{"compound": "BN (boron nitride)", "space_group": "F4̄3m", "system": "full screw dislocation, b = 1/2⟨110⟩, line direction ⟨110⟩, lowest-energy core found, periodic dislocation dipole, core separation 13 Å", "method": "DFT-r2SCAN", "remark": "not checked against measurements", "d_min(B-N) at the core [Å]": 1.35, "largest B–N bond distance in the core region [Å]": 1.72}
{"compound": "Ga on Ge's site in free-standing monolayer GeS (puckered)", "method": "DFT-HSE06", "favored charge state with the Fermi energy at the gap centre [e]": 0.00, "highest stable charge state [e]": 1, "most negative stable charge state [e]": -1}